substrate-free HfO2 film with a thickness of 6 cation layers, cut parallel to the (100) plane of the polar Pca21 crystal, polar axis [001], NH3-covered surfaces (2 NH3/25 Å² each) by r²SCAN on r²SCAN+rVV10 geometries (remark: not checked against measurements; it may have no barrier to the lower form; sensitive to the arrangement of H; only metastable) => abs. face-to-face vacuum-level offset 0.00 eV
interstitial H in a-InGaZnO4 at a reduced density of 4.75 g/cm³, average of all samples by HISS + transition-state theory with r²SCAN prefactors (remark: a learned potential made the glass; the activation energy is too high, to judge by measurements) => log D (base 10, D in cm²/s) at 100 °C with EF pinned at the CBM and trapping in the -1 charge state -24.0, log D (base 10, D in cm²/s) at 200 °C with EF pinned at the CBM and trapping in the -1 charge state -19.3, log D (base 10, D in cm²/s) at 300 °C with EF pinned at the CBM and trapping in the -1 charge state -16.2, log D (base 10, D in cm²/s) at 400 °C with EF pinned at the CBM and trapping in the -1 charge state -14.1
bare TaC(100) by RPBE => electron work function 3.41 eV
Ga2O3 with an amorphous structure, H atom (neighbours Ga at 1.61 Å (which has 4 O), Ga at 1.76 Å (3 O); nearest O at 2.55 and 2.56 Å) at an O vacancy holding one H (charge 0; as H on metal; the missing O was bonded to 3 Ga; nearest metals Ga at 1.7 Å, Ga at 1.8 Å, Ga at 2.1 Å, Ga at 3.4 Å and Ga at 3.4 Å) by LAK on r²SCAN geometries (remark: not checked against measurements; a learned potential made the glass; this form is never the stable one in HSE06) => isotropic hyperfine coupling a_iso(¹H) 116 MHz, A_min(¹H) (hyperfine principal value of smallest magnitude) 108 MHz, ¹H hyperfine coupling tensor principal component (intermediate in magnitude) 111 MHz, ¹H hyperfine interaction along the principal axis of strongest coupling 130 MHz
gas-phase reaction BiH3 + NH3 → BiH2(NH2) + H2 by transition-state theory on r²SCAN-D4//PBE0-D3(BJ) (remark: not checked against measurements; the barrier from the reactants' complex may be much higher) => log10 of the reaction frequency per molecule (s⁻¹) in 100 Pa of co-reactant at 200 °C -13.9, log10 of the reaction frequency per molecule (s⁻¹) in 100 Pa of co-reactant at 300 °C -10.8, log10 of the reaction frequency per molecule (s⁻¹) in 100 Pa of co-reactant at 400 °C -8.6
clean GaN(0001)-(2×2) with Ga adatoms, reaction NH3(g) → NH2* + H* (dissociative adsorption; NH2 goes to the Ga rest atom and H to the Ga adatom) at an adatom and the nearest rest atom (bare Ga and bare Ga), 1.05 nm² slab cell by r²SCAN+rVV10 => length of the newly formed N-Ga bond in the product 1.87 Å, length of the newly formed H-Ga bond in the product 1.83 Å
reaction of adsorbed TaBr5 with adsorbed H to form adsorbed TaBr4 and adsorbed HBr on the Si-terminated (10-12) facet of TaSi2 by optB88-vdW//rev-vdW-DF2 (remark: the same calculation in rev-vdW-DF2 missed its lab check; the barrier may be far too high, as the path may not begin at the reactant's lowest pose) => ΔE‡ from the separately adsorbed reactants 1.22 eV
insertion reaction TiF4 + SiCl2 → Ti(SiCl2F)F3 in the gas phase by CCSD(T)//ωB97X-D3(BJ) (remark: the same calculation in ωB97M-V missed its lab check on transition metals' reaction enthalpies) => enthalpy change of the reaction at 298 K -85.0 kJ/mol
Ge substituting for one Si atom at a depth of 4.4 Å in Si-terminated C54 TiSi2(111), shortest axis a, longest axis c by rev-vdW-DF2 (remark: this method missed its lab check on pure metals; the clean surface is partly reconstructed) => Ge_Si defect formation energy with chemical potentials from solid Ge and solid Si 0.29 eV
sinoite (disilicon dinitride oxide), Cu_Si, charge 0, spin 3/2, about C1 symmetry, nucleus: Si with 1 O at 1.61 Å and 3 N at 1.71 to 1.77 Å, 3.16 Å from the atom with the most spin by DD-PBE0 on HSE06 geometries => net unpaired spin inside the atomic Voronoi polyhedron 0.003 electrons
amorphous indium-gallium oxide (3:1 In:Ga), In atom (bonded to 5 O; to 6 O without the defect; 2.59 Å from the defect) at an O vacancy holding one H (charge -1; as H on metal; the missing O was bonded to 3 In and 1 Ga; nearest metals Ga at 1.3 Å, In at 1.7 Å, In at 2.6 Å, In at 2.6 Å and In at 3.7 Å) by r2SCAN (remark: not checked against measurements; a learned potential made the glass; metals trap two of the electrons, and in HSE06 such forms are almost never as stable as charge +1; without the cell's charged background, about 0.2 eV higher per unit of positive charge; with the core hole its sign may differ) => initial-state contribution to the In 1s binding energy shift from the average over In atoms in the defect-free film 0.15 eV, defect-induced initial-state shift in the In 1s binding energy of the same atom 0.07 eV
short-circuited capacitor of tetragonal P4mm BaTiO3(001) with Ru-terminated RuAl(001) electrodes, tFE = 17 cation layers, BaO-terminated, RuAl (CsCl type) strained to the FE lattice, sharp interfaces, single domain by spin-polarized r²SCAN+rVV10 on geometries relaxed without spin (remark: the same calculation in HSE06 missed its lab check; the electrode is strained by up to 5.9%; carriers spilled into the film in r2SCAN+rVV10, so barriers and fields reflect a pinned band edge, not the interface) => conduction-band offset from the electrode Fermi level (P away from the interface) 0.01 eV, electron Schottky barrier height with polarization pointing toward the interface -0.18 eV, hole SBH at the interface on the tail side of the polarization vector 2.21 eV, φBp at the interface where P points from the film into the electrode 2.40 eV
amorphous gallium-zinc oxide (1:2 Ga:Zn), Zn atom (bonded to 4 O at 1.98 to 2.22 Å), pristine structure from quench run 1 by LAK on r²SCAN geometries (remark: such values missed their lab check; a learned potential made the glass) => ⁶⁷Zn NMR quadrupolar coupling parameter C_Q 32.0 MHz
cubic diamond (carbon), Li_C, energetically preferred configuration in each charge state by r2SCAN (remark: the spin is unsure) => P_min (q = 0), lowest principal value of the elastic dipole tensor Pij (P > 0 for expansion) 15.8 eV, P2 (q = 0), elastic dipole tensor eigenvalue with P1 ≤ P2 ≤ P3 (positive for expansion) 16.4 eV, largest principal value of the elastic dipole tensor in charge state 0 (positive for lattice expansion) 17.0 eV
bare W(110), reaction HfCp(NMe2)3 → C11H22HfN3* + H* (by C-H scission; HfCp(NMe2)3 = (cyclopentadienyl)tris(dimethylamido)hafnium) at a full inhibitor layer of pyridine (bound by pyridine → C5H4N* + ½ H2; 4.7 per nm²), 1.48 nm² cell, gas at 10 Pa by transition-state theory on optB88-vdW//r²SCAN+rVV10 (remark: not checked against measurements; a product has no bond to the surface, and might desorb; with estimated vibrations) => lg(k_rev/s⁻¹), T = 250 °C -2.0
the aqueous cleavage of the Si-O bond of Si(OSiH3)2(OH)-OSiH3 (a cluster model of SiO2) by HF with H3PO4, 3 further explicit waters, etchant at 1 mol/L, its parts already together, associative path by ωB97M-V/SMD//B3LYP-D4 (remark: this method missed its lab check) => electronic energy ΔE of the product complex referenced to the free reactants -48.9 kJ/mol